Compound & Space group & System & Theory & Remark & Result \\
\hline
interstitial H near the SiO2/Si(001) interface & - & 0.6 Å into the amorphous SiO2 from interface 1, bonded to 2 Si at charge +1, bonded to 1 Si at charge -1 & DFT (r2SCAN) & one site in one model; its depth differs with its charge; the same calculation in HSE06 missed its lab check & +1/-1 CTL with respect to the VBM of Si 0.60 eV \\
α-cristobalite SiO2(101) with a single-silanol surface concentration of 4.9 × 10¹⁴ cm⁻² & - & reaction O-TiBr3* + H2O → O-TiBr2(OH)* + HBr (co-reactant's ligand exchange; following O-H* + TiBr4 → O-TiBr3* + HBr; the grafted Ti is bonded to one O of the surface), 1.63 nm² cell & r2SCAN+rVV10 & - & top of the slab's occupied states referenced to vacuum after the step once any gaseous product has left -7.92 eV; energy of the slab's lowest unoccupied state relative to the vacuum level after reaction and removal of any gas-phase product -3.97 eV; net change over the step in the simulation cell's out-of-plane dipole (positive outwards, initial surface to final surface, any gas-phase product removed) -0.12 e Å \\
short-circuited Hf(0001)/HfO2(001)/Hf(0001) capacitor with a polar Pca2_1 film & - & 8 cation planes thick, hcp Hf strained to fit the film, abrupt single-domain model, polarization counted from cubic fluorite & PBEsol on r2SCAN+rVV10 geometries & not checked against measurements; the electrode is strained by up to 5.6% & out-of-plane internal field E_int in the film (positive if parallel to the polarization) 3.4 MV/cm \\
adsorbate-free Mo(110) & - & band of the bend of CH bonded to two C and Ru (mixed with the C-C stretch of CH bonded to two C and Ru; the 3rd highest in wavenumber of 6 such; 2 modes per cell) at the reacting site after the step RuCp2 → Ru(C5H5)* + C5H5*, 1.1 nm² cell & r2SCAN+rVV10 & not checked against measurements; the product may have lower forms & IR intensity per cell with the field normal to the surface 0.2 km/mol \\
amorphous In-Ga-Zn oxide (In:Ga:Zn = 2:1:3) & - & O atom (bonded to 2 In and 2 Zn; 3.08 Å from the defect) at an O vacancy holding one H (charge -1; as H on metal; the missing O was bonded to 2 In and 1 Ga; nearest metals In at 1.9 Å, Ga at 1.9 Å, In at 2.4 Å, Zn at 2.6 Å and Zn at 3.3 Å) & LAK on r2SCAN geometries & such values missed their lab check; a learned potential made the glass; it may ionize in a larger cell; metals trap two of the electrons, and in HSE06 such forms are almost never as stable as charge +1 & electric quadrupole coupling constant C_Q of the O-17 nucleus 2.60 MHz \\
CoCp(CO)2 adsorbed on Si-terminated CoSi2(111) precovered with 6.1 Co per nm² & - & 1.49 nm² cell & rev-vdW-DF2 & an adsorbed state may be short-lived; it may split as it lands & shortest Co-Co bond length at the adsorbate/surface interface 2.46 Å; shortest interfacial C–Co bond, adsorbate C to surface Co 1.83 Å; maximum Co–C bond distance in the adsorbate 2.17 Å; length of the longest C-C bond within the adsorbed species 1.47 Å; internal C-O bond length of the adsorbate 1.18 Å \\
tetragonal Ta4N5 & I4/m, no. 87 & titanium impurity atoms dissolved, rich limits set by the pure elements or spontaneous vacancies, ignoring other compounds & PBEsol on r2SCAN geometries & not checked against measurements & equilibrium interstitial diffusion activation energy Q in the Ta-rich limit, measured from its lowest-energy site 5.43 eV; equilibrium interstitial diffusion activation energy Q in the N-rich limit, measured from its lowest-energy site 8.06 eV \\
Si(111):Cl (1 Cl per top Si) after Cl → F exchange at 0.9 sites/nm² & - & recoil ejection of SiF from the surface, kick along the outward normal to the group SiF as a whole, which has 3 Si-Si bonds to the surface and whose Si lies 2.07 Å below the highest atom, 1.15 nm² cell at 0 K, one trajectory after a recoil of 7.732 eV & r2SCAN molecular dynamics & - & SiF height at 9.38 fs relative to its initial position 0.52 Å; SiF height at 19.89 fs relative to its initial position 1.03 Å; SiF height at 33.26 fs relative to its initial position 1.54 Å; SiF height at 49.62 fs relative to its initial position 2.03 Å; SiF height at 67.88 fs relative to its initial position 2.52 Å; SiF height at 90.71 fs relative to its initial position 3.06 Å \\
Si4O5N2 glass & - & reaction Si-O + HCl → Si-Cl + H-O of one molecule with one Si-O bond, at one 1.61 Å bond picked as typical, with the attacked Si bonded to 2 O and 2 N, and the leaving O to 2 Si at an angle of 167° to the bond & r2SCAN on r2SCAN+rVV10 geometries & barely checked against measurements; a learned potential made the glass; probably about 0.2 eV too low, to judge by coupled cluster on molecules; the highest of 2 saddles; a higher saddle may lie on the way & TS energy (relative to the isolated molecule and bare glass) 1.85 eV; E_act with respect to the molecule's most favorable state next to the bond 1.03 eV \\
interstitial O near the interface of Al2O3 on Al0.25Ga0.75N(0001) & - & 4.8 Å into the Al0.25Ga0.75N from interface 1, the Ga face, (0001), of Al0.25Ga0.75N against Al2O3, bonded to 2 Al + 2 Ga at charge +2, bonded to 3 Al at charge -2 & TASK & one site in one model; shallow levels aren't counted; includes a wider rearrangement of the stack; the defect moves or rebonds away from this site & stable charge state at the VBM of Al0.25Ga0.75N 2 e; most stable defect charge when the Fermi energy is at the bottom of the Al0.25Ga0.75N conduction band -2 e \\
V_N–2H complex near the interface of Si3N4 on the polar GaN faces & - & 1.4 Å into the GaN from interface 1, the Ga face, (0001), of GaN against Si3N4 & DFT (r2SCAN) & one site in one model; a metastable level in HSE06; the passivant doesn't stay bonded at the defect; its depth differs with its charge; the same calculation in HSE06 missed its lab check & thermodynamic charge transition level ε(+3/+2) referenced to the GaN valence band maximum 1.51 eV; thermodynamic charge transition level ε(+2/+1) referenced to the GaN valence band maximum 1.19 eV \\
reaction Ti(N(CH3)2)3Cp(g) + 2 SiH3N(CH3)2(g) → TiSi2(s) + CpH(g) + 5 CH3NCH2(g) + 5 H2(g) & - & - & ωB97M(2) with measured sublimation enthalpies and rev-vdW-DF2's formation energy of the solid & the same calculation in ωB97M-V missed its lab check & ΔrH(298 K) 6.19 eV \\
reaction Hf(MeCp)(NH2)* → Hf(MeCp)* + NH2* on Hf/N-terminated HfN(100) & - & - & optB88-vdW//rev-vdW-DF2 & this method puts whole depositions too far uphill & reaction energy with each species adsorbed separately 1.15 eV \\
amorphous Ga-Zn-O with Ga:Zn = 1:5 & - & O atom (bonded to 1 Ga and 2 Zn; 3.04 Å from the defect) at an O vacancy (charge +2; the missing O was bonded to 1 Ga and 3 Zn; nearest metals Zn at 2.3 Å, Zn at 2.4 Å, Zn at 2.5 Å, Ga at 3.1 Å and Zn at 3.4 Å) & HSE06 on r2SCAN geometries & such values missed their lab check; a learned potential made the glass; includes a lasting rearrangement of the glass & electric quadrupole coupling constant C_Q of the O-17 nucleus -5.07 MHz \\
reaction cyclo[C(CHC)CCHCHCH]* → cyclo[CCCHCHCH]* + CHC* on Al-terminated Ni2Al3(10-11) & - & - & rev-vdW-DF2 & not checked against measurements & reaction energy with each species adsorbed separately 0.14 eV \\
amorphous In-Zn-O with In:Zn = 2:1 & - & O atom (bonded to 4 In; 3.93 Å from the defect) at interstitial H (charge +1; as a hydroxyl; nearest metals Zn at 2.3 Å, Zn at 2.4 Å, In at 2.7 Å, Zn at 2.9 Å and In at 2.9 Å) & DFT (r2SCAN) & not checked against measurements; a learned potential made the glass; without the cell's charged background, about 0.2 eV higher per unit of positive charge; with the core hole its sign may differ & O 1s binding energy shift without final-state effects, relative to the O average in the defect-free film -0.14 eV; O 1s BE shift (initial state only, same atom, defective minus pristine) 0.12 eV \\